Computed values

Calculations on trigonal Au6Rb2P2IBr in #156 ((2,2) superlattice) with PBEsol (remark: doubtful) yield a mean I–neighbor distance (3 nearest neighbors) of 2.815 angstrom.